Computed values

DFT-r2SCAN predicts that $\mathrm{Si_{Sb}}$ in Mg$_6$GaSb (Pmm2) (1/4 substitution) has a substitution energy E$_{sub}$ of 0.70 eV.

DFT (LDA) predicts that N substituting for B (site 3 of 3) in Ta5B6 (Cmmm) (8.33% N) has a density of states within about 0.4 eV of the Fermi energy of 0.283 states/eV per atom.

DFT-PBEsol predicts that a (0001) surface slab of NbC (~9 Å thick, outermost Nb replaced by Al) has a work function Φ of 5.00 eV.

DFT-PBE predicts that a (001)-oriented orthorhombic PdSn surface (12.6-Å-thick slab) has a density of states within about 0.2 eV of the Fermi energy of 0.461 states/eV per atom.

SCAN gives a neutral Bi vacancy (next to 3 Ag) in Ba2AgAuBi2 (P-6m2) (24-atom cell) a calculated energy separation between the highest filled and lowest empty states of 0.000 eV.

PW91 gives a (010) surface slab of Ga$_2$AlAsSb$_2$ (t$_{film}$ ≈ 9 Å, surface ∥ parent {100}_tet, P replacing the outermost As) a CBM depth below vacuum of 4.09 eV.

PET-OMAD-S (machine-learned potential) predicts that ordered AlSb$_{0.5}$As$_{0.5}$ (Pmc2$_1$) has a bulk modulus B of 58 GPa.

DFT-PBEsol gives a (110)-oriented half-Heusler TiPtGe surface (F$\bar{4}$3m) (8.4-Å-thick slab) a specific surface energy of 2.15 J m-2.

PET-MAD-S 1.6+D3(BJ) (machine-learned potential) gives a (110)-oriented tetragonal LaVO$_4$ surface (I4$_1$/amd) (7.9-Å-thick slab) a specific surface energy of 0.93 J m-2.

PET-OMat-S (machine-learned potential) gives Li$_2$AlInW$_4$O$_{16}$ (C2) a mean atomic volume of 11.4 Å³ per atom.

PBE+D3 predicts that the (110) surface of In (Im-3m) (10.8 Å film) (remark: doubtful: it includes the strain energy of another functional's geometry) has a specific surface energy of 0.46 J m-2. When In (I4/mmm) is measured, the mean surface energy is 0.63 J/m² (generally measured just below melting point).

DFT-PBEsol predicts that a neutral F interstitial in SiGe (Pmma) (under +3% of biaxial strain in the (010) plane ({110} on the underlying cubic axes), 32-atom cell) has a calculated energy separation between the highest filled and lowest empty states of 0.000 eV.

DFT-PBE predicts that the (11-20) surface of Ca2N (R-3m) (5.3 Å film) has a density of states within about 0.2 eV of the Fermi energy of 0.616 states/eV per atom.

DFT-PBEsol gives a (100)-oriented BaFe$_2$OS$_2$ surface (Pmmn) (5.8-Å-thick slab) a specific surface energy of 0.45 J m-2.

DFT-PBEsol gives a (10$\bar{1}$0) surface slab of Al$_5$GaN$_6$ (thickness ≈ 9 Å, indexed as {11-20} in the underlying hexagonal cell) an ionization potential of 5.89 eV.

DFT-r2SCAN gives a (11$\bar{2}$0)-oriented In$_3$GaAlSb$_5$ surface (R3m) (6.8-Å-thick slab) a specific surface energy of 0.50 J m-2.